| compound | case | method | remark | result |
|---|---|---|---|---|
| AlN | substitutional Ir impurity at the Al site, N↑ − N↓ equivalent to 1 μB at q = +1 and 2 μB at q = 0 | r²SCAN + one-dimensional multiphonon theory with HSE06 coupling | from an extrapolated curve; other routes probably dominate; such values missed their lab check badly, and real capture can be far faster | hole-capture cross section of the 0 charge state at 300 K, direct multiphonon process 6e-24 cm² |
| cubic Y2O3 | substitutional Cu impurity at the Y site, 6-coordinate Y site, mean Y–O bond length 2.28 Å, spin-only moments 1 μB (charge -1) and 0 μB (charge -2) | r²SCAN + one-dimensional multiphonon theory with HSE06 coupling | it has rearranged away from the named sites; depends on where the coupling is taken; such values missed their lab check badly, and real capture can be far faster | electron capture cross section by direct multiphonon emission at 300 K for the defect in charge state -1 5.2e-17 cm² |